Computed values

RPBE gives the (11-20) surface of InGaAsSb in R3m, rhombohedral (4.3 Å thick layer) a valence band maximum below the vacuum level of 4.8 eV.
PBE+D3(BJ) predicts that a 2D sheet of CdI2-type MgI2 (4 monolayers) has a valence band maximum below the vacuum level of 6.3 eV.
PBE predicts that the (0 1 0) surface of Cu2GaAlO4 in C2/m, monoclinic (7.4 Å thick layer) has a valence band maximum below the vacuum level of 4.7 eV.
PBE gives a 2D sheet of Al2TeSe (remark: doubtful) a valence band maximum below the vacuum level of 5.3 eV.